First-principles data

| crystal | system | functional | remark | result |
|---|---|---|---|---|
| a-InGaZnO4 (low density, 5.24 g/cc) | O atom (bonded to 1 In and 2 Ga; 3.96 Å from the defect) at an O vacancy holding two H (charge +2; as one H on metal and a hydroxyl; the missing O was bonded to 2 Ga and 1 Zn; nearest metals Ga at 1.9 Å, Ga at 1.9 Å, Zn at 2.6 Å, In at 3.6 Å and Ga at 3.8 Å) | DFT-r2SCAN | not checked against measurements; a learned potential made the glass; without the cell's charged background, about 0.2 eV higher per unit of positive charge; with the core hole its sign may differ | O 1s binding energy shift in the initial-state approximation, relative to the O mean in the pristine film 0.52 eV; initial-state O 1s core-level shift (CLS) from the same atom's binding energy in the pristine structure 0.12 eV |
| amorphous ZrO2/amorphous Al2O3 heterostructure | model's only O atom bonded to four Zr and one Al in the amorphous ZrO2 in a stack | PBEsol on HSE06 geometries | atoms' shifts narrowly missed their lab check; one small model of the interface | initial-state ΔEB(O 1s) relative to the mean EB inside amorphous ZrO2 0.21 eV |
| a-Ga2O3 | O atom (bonded to 3 Ga; 3.24 Å from the defect) at interstitial H (charge +1; as a hydroxyl; nearest metals Ga at 2.4 Å, Ga at 2.5 Å, Ga at 2.5 Å, Ga at 2.7 Å and Ga at 2.8 Å) | DFT-r2SCAN | not checked against measurements; a learned potential made the glass; without the cell's charged background, about 0.2 eV higher per unit of positive charge; with the core hole its sign may differ | O 1s binding energy shift in the initial-state approximation, relative to the O mean in the pristine film 0.87 eV; initial-state O 1s core-level shift (CLS) from the same atom's binding energy in the pristine structure 0.13 eV |
| amorphous phase of In-Ga-Zn-O with 3:1:1 cation stoichiometry | O atom (neighbours In at 2.06 Å (which has 5 O), In at 2.09 Å (5 O), In at 2.15 Å (5 O)), no defects, quench #1 | DFT-r2SCAN | not checked against measurements; a learned potential made the glass | O 1s binding energy shift in the initial-state approximation, relative to the O mean in the pristine film -0.03 eV |
| amorphous phase of In-Ga-Zn-O with 5:1:6 cation stoichiometry | O atom (neighbours Zn at 2.00 Å (which has 5 O), In at 2.16 Å (6 O), In at 2.20 Å (6 O), In at 2.21 Å (6 O); 3.61 Å from the defect) at an O vacancy holding one H (charge -1; as H on metal; the missing O was bonded to 4 In; nearest metals In at 1.7 Å, In at 2.2 Å, In at 2.3 Å, In at 2.6 Å and In at 3.7 Å) | DFT-r2SCAN | not checked against measurements; a learned potential made the glass; it may ionize in a larger cell; metals trap two of the electrons, and in HSE06 such forms are almost never as stable as charge +1; without the cell's charged background, about 0.2 eV higher per unit of positive charge; with the core hole its sign may differ | O 1s binding energy shift in the initial-state approximation, relative to the O mean in the pristine film -0.45 eV; initial-state O 1s core-level shift (CLS) from the same atom's binding energy in the pristine structure -0.48 eV |
| amorphous phase of In-Ga-Zn-O with 4:1:1 cation stoichiometry | O atom (bonded to 3 In and 1 Zn; 3.56 Å from the defect) at an O vacancy holding one H (charge -1; as H on metal; the missing O was bonded to 2 In, 1 Ga and 1 Zn; nearest metals Zn at 1.8 Å, In at 1.8 Å, Zn at 2.5 Å, In at 2.7 Å and In at 3.5 Å) | DFT-r2SCAN | not checked against measurements; a learned potential made the glass; it may ionize in a larger cell; metals trap two of the electrons, and in HSE06 such forms are almost never as stable as charge +1; without the cell's charged background, about 0.2 eV higher per unit of positive charge; with the core hole its sign may differ | O 1s binding energy shift in the initial-state approximation, relative to the O mean in the pristine film 0.38 eV; initial-state O 1s core-level shift (CLS) from the same atom's binding energy in the pristine structure 0.20 eV |
| amorphous phase of In-Ga-Zn-O with 1:1:2 cation stoichiometry | O atom (bonded to 1 Ga and 3 Zn; 3.19 Å from the defect) at interstitial H (charge -1; as H on metal; nearest metals Zn at 1.7 Å, In at 2.1 Å, Zn at 2.3 Å, Ga at 2.6 Å and In at 3.2 Å) | DFT-r2SCAN | not checked against measurements; a learned potential made the glass; usually not the lowest form at this charge; without the cell's charged background, about 0.2 eV higher per unit of positive charge; with the core hole its sign may differ | O 1s binding energy shift in the initial-state approximation, relative to the O mean in the pristine film -0.16 eV; initial-state O 1s core-level shift (CLS) from the same atom's binding energy in the pristine structure -0.07 eV |
| amorphous In-Ga-Zn oxide (In:Ga:Zn = 1:1:4) | O atom (bonded to 1 In, 1 Ga and 2 Zn; 3.49 Å from the defect) at interstitial H (charge +1; as a hydroxyl; nearest metals Zn at 2.5 Å, In at 2.6 Å, Ga at 2.7 Å, In at 2.8 Å and Zn at 2.9 Å) | DFT-r2SCAN | not checked against measurements; a learned potential made the glass; without the cell's charged background, about 0.2 eV higher per unit of positive charge; with the core hole its sign may differ | O 1s binding energy shift in the initial-state approximation, relative to the O mean in the pristine film 0.06 eV; initial-state O 1s core-level shift (CLS) from the same atom's binding energy in the pristine structure 0.08 eV |
| a-InZnO (In:Zn = 5:1) | O atom (bonded to 3 In; 2.65 Å from the defect) at interstitial H (charge +1; as a hydroxyl; nearest metals In at 2.6 Å, In at 2.7 Å, In at 2.9 Å, In at 3.0 Å and In at 3.2 Å) | DFT-r2SCAN | not checked against measurements; a learned potential made the glass; without the cell's charged background, about 0.2 eV higher per unit of positive charge; with the core hole its sign may differ | O 1s binding energy shift in the initial-state approximation, relative to the O mean in the pristine film -0.28 eV; initial-state O 1s core-level shift (CLS) from the same atom's binding energy in the pristine structure 0.20 eV |
| a-InZnO (In:Zn = 2:1) | O atom (bonded to 2 In and 2 Zn; 3.95 Å from the defect) at an O vacancy holding one H (charge +1; as H on metal; the missing O was bonded to 2 In and 2 Zn; nearest metals In at 2.1 Å, Zn at 2.2 Å, Zn at 2.6 Å, In at 2.6 Å and Zn at 3.3 Å) | DFT-r2SCAN | not checked against measurements; a learned potential made the glass; without the cell's charged background, about 0.2 eV higher per unit of positive charge; with the core hole its sign may differ | O 1s binding energy shift in the initial-state approximation, relative to the O mean in the pristine film 0.46 eV; initial-state O 1s core-level shift (CLS) from the same atom's binding energy in the pristine structure 0.21 eV |
| amorphous phase of In-Ga-Zn-O with 2:1:1 cation stoichiometry | O atom (bonded to 1 In, 1 Ga and 1 Zn; 3.45 Å from the defect) at interstitial H (charge -1; as H on metal; nearest metals Ga at 1.9 Å, In at 2.0 Å, Zn at 2.5 Å, In at 3.0 Å and In at 3.1 Å) | DFT-r2SCAN | not checked against measurements; a learned potential made the glass; usually not the lowest form at this charge; without the cell's charged background, about 0.2 eV higher per unit of positive charge; with the core hole its sign may differ | O 1s binding energy shift in the initial-state approximation, relative to the O mean in the pristine film -0.37 eV; initial-state O 1s core-level shift (CLS) from the same atom's binding energy in the pristine structure -0.15 eV |
| amorphous In-Ga-Zn oxide (In:Ga:Zn = 1:3:6) | O atom (bonded to 1 Ga and 2 Zn; 3.22 Å from the defect) at an O vacancy (charge +2; the missing O was bonded to 2 Ga and 2 Zn; nearest metals Zn at 2.4 Å, Ga at 2.4 Å, Zn at 2.5 Å, Ga at 3.0 Å and Zn at 3.1 Å) | DFT-r2SCAN | not checked against measurements; a learned potential made the glass; without the cell's charged background, about 0.2 eV higher per unit of positive charge; with the core hole its sign may differ | O 1s binding energy shift in the initial-state approximation, relative to the O mean in the pristine film -0.15 eV; initial-state O 1s core-level shift (CLS) from the same atom's binding energy in the pristine structure 0.10 eV |